When a Ge atom (bonded to 1 P at 2.40 Å and 3 Ge at 2.45 to 2.48 Å; bonded to the added P; 2.0 Å into the Ge from the interface) at a Ge dangling bond (backed by two Ge and one O) with P in place of the Ge (charge 0; 0.6 Å into the Ge from the interface) in a stack of SiO2 on Ge(001) is calculated with DFT-HSE06 (remark: one small model of the interface), the ground-state intrinsic atomic orbital (IAO) charge on the germanium atom is -0.04 e.